Calculated properties

GGA-PBEsol run on MgNiRuZr (F-43m) finished: ΔH_f = -0.3 eV atom⁻¹
HSE run on GeSi5C6 (Pmm2) finished: calculated minimum vertical band gap = 2.234 eV